According to ωB97M-V//ωB97X-D3(BJ), gaseous OsBr4 (name: osmium tetrabromide) has an Os 5d AO contribution to the excess-electron MO (optimized anion) of 83 %, an Os 6s AO contribution to the excess-electron MO (optimized anion) of 15 % and a root-mean-square orbital radius r<sub>rms</sub> of the excess electron (relaxed anion) of 1.2 Å.